Relaxed structures from a DFT study of a Si vacancy near the interface of pseudomorphic Ge on Si(001)

They can include metastable forms and reference structures, such as a clean host or a free molecule. Learned potentials proposed many of the starting structures, and made any amorphous part.

A periodic cell (Ge120Si119, charge +2), relaxed in r2SCAN:
239
Lattice="12.174 0 0 0 12.174 0 0 0 33.8162" pbc="T T T"
Ge 7.912 0.605 0.676
Ge 11.565 1.824 0.684
Ge 3.042 3.037 0.688
Ge 6.69 4.25 0.673
Ge 10.344 5.476 0.682
Ge 1.825 6.692 0.69
Ge 5.48 7.908 0.683
Ge 9.133 9.135 0.673
Ge 0.609 10.348 0.688
Ge 4.26 11.56 0.684
Ge 9.739 7.306 2.15
Ge 3.652 1.211 2.158
Ge 7.303 2.429 2.152
Ge 10.954 3.65 2.155
Ge 2.434 4.864 2.159
Ge 6.085 6.077 2.15
Ge 1.217 8.519 2.159
Ge 4.87 9.733 2.155
Ge 8.52 10.954 2.152
Ge 12.172 12.172 2.158
Ge 1.825 0.605 3.613
Ge 5.479 1.822 3.611
Ge 9.128 3.04 3.609
Ge 0.605 4.257 3.612
Ge 4.261 5.474 3.612
Ge 7.912 6.692 3.604
Ge 11.563 7.91 3.611
Ge 3.044 9.127 3.613
Ge 6.696 10.345 3.609
Ge 10.345 11.562 3.61
Ge 9.737 1.214 5.085
Ge 1.216 2.431 5.087
Ge 4.87 3.648 5.086
Ge 8.52 4.867 5.083
Ge 12.172 6.083 5.086
Ge 3.652 7.3 5.087
Ge 7.303 8.516 5.083
Ge 10.954 9.736 5.086
Ge 2.434 10.953 5.087
Ge 6.087 12.17 5.085
Ge 7.912 0.605 6.541
Ge 11.563 1.822 6.541
Ge 3.043 3.04 6.541
Ge 6.695 4.259 6.541
Ge 10.345 5.474 6.541
Ge 1.825 6.692 6.541
Ge 5.479 7.91 6.541
Ge 9.128 9.125 6.541
Ge 0.608 10.344 6.541
Ge 4.262 11.562 6.541
Ge 3.652 1.214 8.02
Ge 7.303 2.431 8.02
Ge 10.953 3.647 8.019
Ge 2.433 4.865 8.02
Ge 6.087 6.084 8.022
Ge 9.736 7.299 8.021
Ge 1.217 8.518 8.02
Ge 4.872 9.736 8.02
Ge 8.522 10.953 8.02
Ge 12.172 12.17 8.02
Ge 1.826 0.604 9.473
Ge 5.479 1.821 9.476
Ge 9.128 3.038 9.476
Ge 0.606 4.256 9.473
Ge 4.261 5.472 9.474
Ge 7.912 6.691 9.481
Ge 11.563 7.91 9.474
Ge 3.045 9.127 9.473
Ge 6.697 10.345 9.477
Ge 10.346 11.562 9.476
Ge 9.737 1.213 10.957
Ge 1.214 2.429 10.951
Ge 4.868 3.645 10.955
Ge 8.517 4.86 10.959
Ge 12.171 6.083 10.951
Ge 3.654 7.299 10.951
Ge 7.309 8.522 10.959
Ge 10.957 9.737 10.955
Ge 2.438 10.953 10.951
Ge 6.09 12.169 10.957
Ge 7.914 0.604 12.418
Ge 11.565 1.822 12.41
Ge 3.041 3.036 12.406
Ge 6.692 4.247 12.418
Ge 10.345 5.476 12.408
Ge 1.826 6.691 12.402
Ge 5.481 7.905 12.408
Ge 9.134 9.135 12.418
Ge 0.611 10.346 12.406
Ge 4.261 11.56 12.409
Ge 3.648 1.211 13.883
Ge 7.293 2.419 13.903
Ge 10.953 3.65 13.882
Ge 2.432 4.864 13.876
Ge 6.087 6.079 13.885
Ge 9.74 7.302 13.886
Ge 1.22 8.517 13.876
Ge 4.873 9.731 13.881
Ge 8.533 10.962 13.903
Ge 0.005 12.17 13.884
Ge 1.827 0.604 15.345
Ge 9.13 3.04 15.339
Ge 0.609 4.259 15.332
Ge 4.257 5.47 15.333
Ge 7.914 6.69 15.342
Ge 11.57 7.911 15.334
Ge 3.044 9.122 15.332
Ge 6.696 10.34 15.339
Ge 5.46 1.805 15.358
Ge 10.367 11.576 15.358
Ge 9.761 1.24 16.83
Ge 1.22 2.438 16.808
Ge 4.858 3.648 16.814
Ge 8.526 4.866 16.816
Ge 0.008 6.086 16.806
Ge 3.645 7.294 16.805
Ge 7.3 8.514 16.814
Ge 10.97 9.732 16.814
Ge 2.434 10.942 16.808
Ge 6.066 12.14 16.83
Si 7.914 0.604 18.187
Si 3.034 3.043 18.224
Si 6.691 4.255 18.206
Si 10.361 5.481 18.214
Si 1.827 6.691 18.221
Si 5.466 7.899 18.214
Si 9.135 9.126 18.204
Si 0.621 10.338 18.225
Si 11.588 1.877 18.251
Si 4.239 11.503 18.252
Si 7.328 2.429 19.542
Si 8.5 10.952 19.541
Si 0.001 0.008 19.555
Si 3.654 1.199 19.555
Si 11.015 3.728 19.642
Si 2.437 4.875 19.596
Si 6.081 6.081 19.566
Si 9.741 7.3 19.562
Si 1.216 8.504 19.597
Si 4.812 9.65 19.644
Si 1.827 0.604 20.915
Si 5.509 1.786 20.886
Si 9.149 3.062 20.909
Si 4.273 5.448 20.949
Si 7.913 6.69 20.902
Si 11.55 7.931 20.944
Si 6.679 10.319 20.909
Si 10.319 11.594 20.886
Si 0.66 4.419 21.077
Si 2.992 8.958 21.081
Si 4.925 3.601 22.238
Si 10.904 9.778 22.236
Si 9.74 1.232 22.26
Si 1.242 2.46 22.272
Si 8.543 4.882 22.257
Si 7.283 8.498 22.257
Si 2.414 10.921 22.27
Si 6.088 12.148 22.26
Si 0.098 6.341 22.527
Si 3.552 7.034 22.54
Si 7.914 0.604 23.608
Si 11.578 1.833 23.605
Si 3.094 3.053 23.598
Si 6.725 4.256 23.616
Si 10.359 5.519 23.626
Si 5.469 7.861 23.63
Si 9.103 9.124 23.615
Si 0.56 10.329 23.595
Si 4.251 11.548 23.605
Si 2.593 5.077 24.691
Si 1.069 8.311 24.694
Si 10.991 3.68 24.949
Si 3.669 1.212 24.963
Si 7.33 2.432 24.967
Si 6.134 6.074 24.992
Si 9.697 7.307 24.99
Si 4.838 9.702 24.951
Si 8.499 10.949 24.966
Si 12.16 12.169 24.962
Si 0.721 4.385 26.144
Si 2.935 9.001 26.148
Si 1.827 0.604 26.295
Si 5.496 1.817 26.315
Si 9.163 3.052 26.314
Si 4.279 5.473 26.283
Si 11.552 7.909 26.28
Si 6.666 10.33 26.314
Si 10.332 11.565 26.314
Si 7.916 6.691 26.361
Si 1.254 2.505 27.574
Si 0.019 6.088 27.625
Si 3.634 7.295 27.626
Si 2.4 10.878 27.577
Si 9.744 1.223 27.671
Si 4.871 3.643 27.655
Si 8.538 4.859 27.687
Si 7.29 8.522 27.687
Si 10.957 9.738 27.654
Si 6.083 12.159 27.671
Si 7.914 0.604 29.026
Si 11.599 1.865 28.971
Si 3.043 3.044 29.005
Si 6.694 4.258 29.022
Si 10.377 5.471 29.013
Si 1.827 6.692 29.008
Si 5.45 7.912 29.013
Si 9.133 9.124 29.021
Si 0.61 10.339 29.005
Si 4.229 11.519 28.972
Si 0.018 0.02 30.342
Si 3.634 1.189 30.342
Si 7.298 2.429 30.382
Si 10.969 3.649 30.377
Si 2.433 4.866 30.374
Si 6.075 6.085 30.374
Si 9.75 7.297 30.374
Si 1.218 8.515 30.375
Si 4.858 9.733 30.377
Si 8.529 10.953 30.382
Si 1.826 0.605 31.733
Si 5.462 1.806 31.72
Si 9.133 3.04 31.733
Si 0.613 4.258 31.744
Si 4.256 5.471 31.741
Si 7.913 6.692 31.729
Si 11.569 7.912 31.741
Si 3.038 9.125 31.744
Si 6.694 10.343 31.733
Si 10.364 11.578 31.72
Si 9.742 1.215 33.092
Si 1.219 2.429 33.098
Si 4.861 3.635 33.087
Si 8.519 4.866 33.091
Si 0 6.084 33.1
Si 3.65 7.298 33.101
Si 7.305 8.517 33.091
Si 10.964 9.747 33.087
Si 2.432 10.953 33.098
Si 6.083 12.167 33.092

A periodic cell (Ge120Si119, charge +1, net moment 1 μB), relaxed in r2SCAN:
239
Lattice="12.174 0 0 0 12.174 0 0 0 33.8162" pbc="T T T"
Ge 7.93 0.635 0.677
Ge 11.575 1.843 0.691
Ge 3.047 3.059 0.693
Ge 6.703 4.276 0.683
Ge 10.359 5.494 0.695
Ge 1.835 6.709 0.697
Ge 5.491 7.925 0.688
Ge 9.142 9.145 0.691
Ge 0.619 10.361 0.696
Ge 4.273 11.577 0.69
Ge 7.309 2.449 2.15
Ge 8.532 10.977 2.145
Ge 0.006 0.014 2.155
Ge 3.658 1.228 2.152
Ge 10.963 3.665 2.157
Ge 2.439 4.881 2.16
Ge 6.094 6.098 2.152
Ge 9.746 7.318 2.157
Ge 1.225 8.534 2.159
Ge 4.879 9.749 2.153
Ge 1.833 0.617 3.619
Ge 5.484 1.835 3.616
Ge 9.134 3.052 3.618
Ge 0.614 4.268 3.623
Ge 4.269 5.486 3.619
Ge 7.92 6.704 3.619
Ge 11.572 7.921 3.622
Ge 3.053 9.138 3.62
Ge 6.706 10.361 3.613
Ge 10.354 11.575 3.618
Ge 6.09 0.006 5.075
Ge 9.74 1.224 5.078
Ge 1.22 2.439 5.08
Ge 4.873 3.658 5.078
Ge 8.525 4.876 5.079
Ge 0.003 6.093 5.081
Ge 3.657 7.31 5.079
Ge 7.309 8.531 5.074
Ge 10.959 9.746 5.078
Ge 2.438 10.962 5.078
Ge 7.914 0.609 6.548
Ge 11.567 1.827 6.548
Ge 3.047 3.045 6.548
Ge 6.699 4.262 6.549
Ge 1.831 6.697 6.549
Ge 5.484 7.916 6.547
Ge 9.133 9.131 6.549
Ge 0.612 10.349 6.548
Ge 4.264 11.567 6.547
Ge 10.351 5.479 6.55
Ge 3.652 1.216 8.006
Ge 7.304 2.433 8.007
Ge 10.956 3.65 8.008
Ge 2.436 4.869 8.008
Ge 6.088 6.087 8.007
Ge 9.738 7.303 8.008
Ge 1.217 8.521 8.007
Ge 4.869 9.738 8.006
Ge 8.519 10.954 8.007
Ge 12.172 12.172 8.007
Ge 1.826 0.603 9.476
Ge 5.478 1.82 9.479
Ge 9.129 3.038 9.479
Ge 0.609 4.256 9.479
Ge 4.263 5.473 9.48
Ge 7.913 6.69 9.482
Ge 11.565 7.907 9.48
Ge 3.044 9.124 9.479
Ge 6.694 10.34 9.482
Ge 10.345 11.559 9.479
Ge 9.733 1.209 10.937
Ge 1.216 2.426 10.936
Ge 4.868 3.644 10.938
Ge 8.518 4.861 10.94
Ge 12.17 6.079 10.939
Ge 3.649 7.296 10.938
Ge 7.298 8.511 10.942
Ge 10.95 9.731 10.937
Ge 2.43 10.949 10.935
Ge 6.082 12.165 10.937
Ge 7.908 0.597 12.409
Ge 11.562 1.815 12.403
Ge 3.041 3.03 12.408
Ge 6.693 4.248 12.412
Ge 10.344 5.467 12.41
Ge 1.823 6.682 12.409
Ge 5.472 7.895 12.415
Ge 9.125 9.12 12.41
Ge 0.604 10.336 12.405
Ge 4.257 11.551 12.407
Ge 3.646 1.201 13.867
Ge 7.298 2.419 13.872
Ge 10.952 3.636 13.865
Ge 2.428 4.852 13.867
Ge 6.075 6.065 13.877
Ge 9.728 7.292 13.869
Ge 1.209 8.508 13.864
Ge 4.861 9.725 13.867
Ge 8.512 10.944 13.869
Ge 12.166 12.161 13.862
Ge 1.818 0.589 15.327
Ge 5.471 1.803 15.335
Ge 9.129 3.022 15.331
Ge 0.603 4.239 15.333
Ge 4.247 5.445 15.345
Ge 7.902 6.68 15.336
Ge 11.558 7.896 15.328
Ge 3.034 9.111 15.329
Ge 6.686 10.33 15.334
Ge 10.343 11.549 15.329
Ge 9.737 1.196 16.799
Ge 1.207 2.409 16.797
Ge 4.846 3.61 16.814
Ge 8.514 4.848 16.79
Ge 12.165 6.067 16.79
Ge 3.639 7.282 16.793
Ge 7.288 8.505 16.801
Ge 10.948 9.721 16.791
Ge 2.419 10.936 16.791
Ge 6.076 12.152 16.803
Si 7.912 0.582 18.203
Si 11.564 1.798 18.212
Si 3.018 2.988 18.233
Si 6.685 4.234 18.192
Si 10.34 5.456 18.195
Si 1.814 6.672 18.199
Si 5.456 7.896 18.204
Si 9.123 9.111 18.197
Si 0.598 10.323 18.202
Si 4.239 11.543 18.202
Si 7.292 2.409 19.548
Si 6.078 6.063 19.541
Si 9.735 7.284 19.549
Si 3.607 1.146 19.609
Si 10.952 3.633 19.555
Si 2.423 4.844 19.554
Si 1.204 8.496 19.558
Si 4.833 9.723 19.561
Si 8.519 10.929 19.563
Si 12.165 12.139 19.573
Si 5.462 1.798 20.908
Si 9.121 3.024 20.905
Si 0.606 4.238 20.923
Si 4.255 5.451 20.904
Si 7.903 6.677 20.896
Si 11.554 7.893 20.921
Si 3.011 9.105 20.942
Si 6.669 10.335 20.896
Si 10.348 11.533 20.936
Si 1.782 0.494 21.012
Si 7.268 8.506 22.237
Si 9.722 1.197 22.267
Si 1.207 2.399 22.277
Si 4.868 3.632 22.26
Si 8.523 4.858 22.257
Si 0.014 6.084 22.289
Si 3.644 7.277 22.268
Si 10.949 9.699 22.315
Si 6.053 12.148 22.267
Si 2.322 10.791 22.448
Si 7.886 0.597 23.618
Si 11.554 1.791 23.624
Si 3.047 3.02 23.614
Si 6.697 4.253 23.611
Si 10.349 5.475 23.614
Si 1.849 6.683 23.638
Si 5.469 7.899 23.61
Si 9.073 9.123 23.589
Si 4.226 11.527 23.634
Si 0.474 10.064 23.93
Si 9.778 7.344 24.94
Si 3.648 1.2 24.978
Si 7.303 2.434 24.972
Si 10.966 3.645 24.97
Si 2.462 4.862 24.964
Si 6.116 6.091 24.964
Si 4.872 9.719 24.977
Si 8.515 10.956 24.971
Si 12.153 12.127 24.996
Si 11.718 8.19 26.012
Si 1.81 0.618 26.326
Si 5.476 1.829 26.326
Si 9.129 3.068 26.322
Si 0.621 4.301 26.308
Si 4.288 5.482 26.323
Si 7.949 6.726 26.315
Si 3.053 9.111 26.308
Si 6.695 10.353 26.332
Si 10.312 11.618 26.35
Si 0.07 6.271 27.493
Si 10.981 9.77 27.624
Si 6.087 0.007 27.683
Si 9.723 1.263 27.698
Si 1.22 2.467 27.675
Si 4.889 3.662 27.683
Si 8.546 4.907 27.669
Si 3.675 7.315 27.669
Si 7.322 8.535 27.678
Si 2.428 10.946 27.652
Si 10.418 5.581 28.931
Si 7.907 0.63 29.047
Si 11.572 1.859 29.033
Si 3.052 3.062 29.033
Si 6.72 4.284 29.033
Si 1.832 6.731 28.998
Si 5.499 7.928 29.035
Si 9.162 9.145 29.009
Si 0.609 10.37 29.022
Si 4.256 11.568 29.026
Si 10.989 3.731 30.335
Si 0.009 0.025 30.385
Si 3.657 1.23 30.386
Si 7.313 2.461 30.398
Si 2.433 4.899 30.37
Si 6.102 6.102 30.393
Si 9.765 7.329 30.371
Si 1.227 8.544 30.379
Si 4.878 9.751 30.389
Si 8.544 10.97 30.378
Si 9.161 3.094 31.717
Si 0.619 4.289 31.742
Si 4.263 5.5 31.74
Si 7.936 6.714 31.739
Si 11.581 7.934 31.746
Si 3.05 9.146 31.748
Si 6.713 10.362 31.741
Si 10.361 11.586 31.747
Si 1.834 0.626 31.751
Si 5.483 1.844 31.75
Si 6.1 0.015 33.098
Si 9.758 1.255 33.082
Si 1.223 2.457 33.098
Si 4.868 3.672 33.099
Si 8.536 4.891 33.1
Si 0.01 6.108 33.105
Si 3.659 7.321 33.104
Si 7.319 8.537 33.098
Si 10.968 9.758 33.103
Si 2.443 10.972 33.104

A periodic cell (Ge120Si119), relaxed in r2SCAN:
239
Lattice="12.174 0 0 0 12.174 0 0 0 33.8162" pbc="T T T"
Ge 7.914 0.605 0.687
Ge 11.567 1.824 0.695
Ge 3.044 3.037 0.698
Ge 6.693 4.249 0.683
Ge 10.346 5.476 0.692
Ge 1.827 6.692 0.7
Ge 5.482 7.908 0.692
Ge 9.135 9.134 0.683
Ge 0.61 10.347 0.698
Ge 4.26 11.56 0.695
Ge 3.653 1.211 2.165
Ge 7.305 2.43 2.158
Ge 10.956 3.651 2.161
Ge 2.435 4.864 2.165
Ge 6.087 6.077 2.155
Ge 9.741 7.306 2.155
Ge 1.218 8.519 2.165
Ge 4.871 9.733 2.161
Ge 8.521 10.954 2.157
Ge -0.001 12.172 2.165
Ge 1.826 0.605 3.626
Ge 5.481 1.822 3.623
Ge 9.13 3.039 3.621
Ge 0.608 4.257 3.625
Ge 4.263 5.473 3.623
Ge 7.914 6.691 3.615
Ge 11.564 7.91 3.623
Ge 3.045 9.126 3.624
Ge 6.697 10.344 3.621
Ge 10.346 11.561 3.623
Ge 9.738 1.214 5.087
Ge 1.217 2.431 5.09
Ge 4.872 3.648 5.088
Ge 8.522 4.867 5.084
Ge -0.001 6.083 5.088
Ge 3.653 7.3 5.088
Ge 7.304 8.516 5.084
Ge 10.955 9.735 5.088
Ge 2.435 10.952 5.089
Ge 6.088 12.169 5.087
Ge 7.914 0.604 6.552
Ge 11.564 1.821 6.551
Ge 3.045 3.039 6.551
Ge 6.698 4.258 6.551
Ge 10.347 5.473 6.551
Ge 1.826 6.691 6.551
Ge 5.48 7.908 6.551
Ge 9.129 9.124 6.551
Ge 0.608 10.343 6.551
Ge 4.263 11.561 6.551
Ge 3.654 1.213 8.016
Ge 7.305 2.431 8.016
Ge 10.954 3.647 8.016
Ge 2.434 4.864 8.016
Ge 6.089 6.084 8.018
Ge 9.737 7.298 8.018
Ge 1.217 8.517 8.016
Ge 4.872 9.735 8.016
Ge 8.521 10.951 8.016
Ge 12.172 12.169 8.016
Ge 1.826 0.604 9.477
Ge 5.48 1.82 9.481
Ge 9.129 3.038 9.482
Ge 0.607 4.256 9.478
Ge 4.262 5.472 9.479
Ge 7.913 6.69 9.486
Ge 11.564 7.909 9.479
Ge 3.045 9.125 9.477
Ge 6.697 10.342 9.481
Ge 10.346 11.561 9.481
Ge 9.736 1.213 10.948
Ge 1.215 2.429 10.941
Ge 4.869 3.645 10.945
Ge 12.171 6.082 10.942
Ge 3.654 7.299 10.942
Ge 10.956 9.736 10.945
Ge 2.437 10.952 10.941
Ge 6.089 12.168 10.948
Ge 8.517 4.86 10.95
Ge 7.308 8.521 10.95
Ge 7.913 0.603 12.417
Ge 11.565 1.821 12.408
Ge 3.041 3.036 12.405
Ge 6.692 4.246 12.418
Ge 10.345 5.476 12.407
Ge 1.826 6.69 12.401
Ge 5.48 7.904 12.407
Ge 9.134 9.133 12.417
Ge 0.611 10.344 12.404
Ge 4.261 11.558 12.408
Ge 3.646 1.21 13.871
Ge 7.292 2.419 13.891
Ge 10.954 3.649 13.869
Ge 2.432 4.864 13.864
Ge 6.086 6.079 13.875
Ge 9.738 7.301 13.875
Ge 1.218 8.516 13.864
Ge 4.87 9.73 13.869
Ge 8.532 10.96 13.891
Ge 0.004 12.169 13.871
Ge 1.825 0.602 15.339
Ge 9.131 3.04 15.334
Ge 0.608 4.259 15.327
Ge 4.256 5.47 15.328
Ge 7.912 6.69 15.338
Ge 11.569 7.909 15.329
Ge 3.042 9.12 15.327
Ge 6.694 10.339 15.334
Ge 5.458 1.805 15.354
Ge 10.366 11.573 15.353
Ge 9.76 1.238 16.819
Ge 1.219 2.438 16.798
Ge 4.857 3.648 16.804
Ge 8.526 4.865 16.804
Ge 0.007 6.086 16.796
Ge 3.643 7.294 16.796
Ge 7.296 8.514 16.805
Ge 10.968 9.73 16.805
Ge 2.431 10.941 16.799
Ge 6.063 12.139 16.821
Si 7.912 0.602 18.18
Si 11.588 1.875 18.244
Si 3.033 3.041 18.218
Si 6.691 4.254 18.199
Si 10.36 5.481 18.208
Si 1.825 6.689 18.216
Si 5.463 7.898 18.21
Si 9.132 9.125 18.199
Si 0.619 10.336 18.219
Si 4.236 11.501 18.247
Si 12.173 0.007 19.55
Si 3.652 1.197 19.55
Si 7.326 2.428 19.534
Si 8.498 10.951 19.535
Si 11.014 3.727 19.635
Si 2.436 4.874 19.591
Si 6.081 6.079 19.558
Si 9.74 7.3 19.556
Si 1.214 8.503 19.592
Si 4.807 9.647 19.641
Si 1.825 0.601 20.913
Si 5.508 1.784 20.882
Si 9.147 3.062 20.904
Si 4.274 5.447 20.944
Si 7.912 6.69 20.898
Si 11.549 7.929 20.942
Si 6.677 10.317 20.905
Si 10.317 11.593 20.883
Si 0.658 4.417 21.072
Si 2.988 8.954 21.082
Si 4.923 3.599 22.233
Si 10.905 9.779 22.235
Si 9.739 1.233 22.256
Si 1.242 2.46 22.269
Si 8.542 4.883 22.253
Si 7.282 8.496 22.254
Si 2.41 10.919 22.271
Si 6.087 12.146 22.256
Si 0.1 6.34 22.522
Si 3.546 7.024 22.54
Si 7.913 0.604 23.606
Si 11.575 1.837 23.604
Si 3.094 3.053 23.598
Si 6.723 4.256 23.613
Si 10.358 5.523 23.622
Si 5.466 7.858 23.626
Si 9.102 9.125 23.613
Si 0.558 10.331 23.602
Si 4.25 11.546 23.604
Si 2.595 5.088 24.676
Si 1.069 8.309 24.692
Si 10.991 3.686 24.947
Si 4.837 9.699 24.949
Si 12.158 0 24.961
Si 3.669 1.212 24.961
Si 7.33 2.433 24.965
Si 6.133 6.074 24.992
Si 9.699 7.31 24.99
Si 8.498 10.95 24.965
Si 0.725 4.391 26.138
Si 2.931 9.003 26.148
Si 1.827 0.607 26.296
Si 5.496 1.817 26.315
Si 9.164 3.055 26.313
Si 4.276 5.472 26.279
Si 11.554 7.917 26.281
Si 6.665 10.33 26.314
Si 10.332 11.568 26.316
Si 7.916 6.693 26.36
Si 1.255 2.511 27.572
Si 0.021 6.092 27.622
Si 3.634 7.295 27.624
Si 2.4 10.88 27.578
Si 9.744 1.226 27.672
Si 4.872 3.646 27.655
Si 8.539 4.862 27.688
Si 7.29 8.523 27.688
Si 10.954 9.741 27.658
Si 6.084 12.16 27.672
Si 7.914 0.606 29.029
Si 11.601 1.867 28.973
Si 3.044 3.046 29.007
Si 6.696 4.259 29.025
Si 10.38 5.473 29.014
Si 1.827 6.693 29.009
Si 5.45 7.912 29.015
Si 9.132 9.127 29.026
Si 0.61 10.34 29.008
Si 4.229 11.52 28.976
Si 0.019 0.022 30.346
Si 3.634 1.192 30.346
Si 7.299 2.431 30.386
Si 10.97 3.651 30.38
Si 2.435 4.868 30.377
Si 6.077 6.087 30.377
Si 9.752 7.298 30.377
Si 1.219 8.517 30.377
Si 4.858 9.734 30.381
Si 8.529 10.956 30.387
Si 1.827 0.606 31.739
Si 5.463 1.807 31.726
Si 9.135 3.041 31.739
Si 0.615 4.259 31.749
Si 4.257 5.472 31.746
Si 7.914 6.692 31.733
Si 11.571 7.912 31.746
Si 3.039 9.126 31.749
Si 6.693 10.344 31.74
Si 10.365 11.579 31.726
Si 9.744 1.217 33.099
Si 1.221 2.431 33.104
Si 4.862 3.637 33.094
Si 8.521 4.867 33.096
Si 0.002 6.086 33.106
Si 3.651 7.299 33.106
Si 7.306 8.518 33.096
Si 10.965 9.748 33.094
Si 2.433 10.954 33.104
Si 6.083 12.169 33.099
